r2SCAN+rVV10 predicts that a free-standing (011) film of 8 cation layers cut from polar orthorhombic (Pca21) HfO2 (polar axis c, 1×2 cell, with 3 × (F⁻ added on the positive face and O replaced by F on the negative face) per 74 Å² cell) (remark: not checked against measurements; includes the effect of the field from its faces' net charge; it may have no barrier to the lower form; only metastable) has an excess energy per surface area (mean of both faces, relative to the crystal and free HF and H2O at 0 K) of 1.014 J/m², an energy relative to the bulk monoclinic (P21/c) phase and free HF and H2O at 0 K of 338.5 meV per cation and an energy above the lowest structure found for this film of 15 meV per cation.
PBEsol on r2SCAN+rVV10 geometries predicts that a free-standing (111) slab of polar orthorhombic (Pca21) ZrO2 with 4 cation layers (bare slab, polar direction along c) (remark: not checked against measurements; includes the effect of the field from its faces' net charge) has an excess energy per surface area (mean of both faces, relative to the crystal) of 1.262 J/m² and an energy relative to the bulk monoclinic (P21/c) phase of 502.7 meV per cation.
r2SCAN+rVV10 predicts that a free-standing (001) film of 3 cation layers cut from polar orthorhombic (Pca21) Hf0.5Zr0.5O2 (polar axis c, Hf and Zr in alternate planes, 1×2 cell, with 1 × (O²⁻ added on the positive face and O²⁻ taken off on the negative face) per 53 Å² cell, faces named by its polarization as cut) (remark: not checked against measurements; the film left that phase as it relaxed, and what it became depends on the search) has an excess energy per surface area (mean of both faces, relative to the crystal) of 1.758 J/m², an energy relative to the bulk monoclinic (P21/c) phase of 1006.7 meV per cation, an energy change from the bare film (per pair of charges put on the faces, negative if favorable) of -5.194 eV and a vacuum level at the polarization's positive face minus that at its negative face of 0.44 eV.